An O atom (bonded to 2 Ga and 1 Zn at 1.83 to 2.06 Å) in low-density amorphous structure of InGaZnO4 at 5.24 grams per cubic centimetre (quenched structure 4, no defects) was studied in HSE06 on r2SCAN geometries (remark: such values missed their lab check; a learned potential made the glass), where its quadrupole coupling C_Q of ¹⁷O equals 4.53 MHz.

Within LAK on r2SCAN geometries, an O atom (bonded to 2 Ga and 1 Zn; 3.66 Å from the defect) at an O vacancy holding one H (charge +1; as H on metal; the missing O was bonded to 1 In and 2 Ga; nearest metals Ga at 1.9 Å, Ga at 1.9 Å, In at 2.7 Å, Zn at 3.4 Å and In at 3.5 Å) in amorphous oxide with a metal composition of In:Ga:Zn = 1:3:2 (remark: such values missed their lab check; a learned potential made the glass) is found to have a quadrupole coupling C_Q of ¹⁷O of 5.22 MHz.